Simulation summary

Crystal, Space group, Case, Functional, Result, observed
Ni3Fe, Pmmn, +2% biaxial strain in the (001) plane, WC, magnetic moment 1.19 Bohr magnetons per atom, "unstrained Fe0.25Ni0.75 (Pm-3m): saturation moment per atom = 1.22 μB (single crystal, 300 K, atomically ordered, volume magnetization)"
Sn2Si, Imma, -, DFT-r2SCAN, cell length a 4.333 Å; unit cell dimension b 4.380 Å; length of lattice vector c 18.73 Å; calculated density 4.961 g/cm^3; ⟨dNN⟩ 2.634 Å; distance from tin to the closest atom in its first coordination shell 2.633 Å, -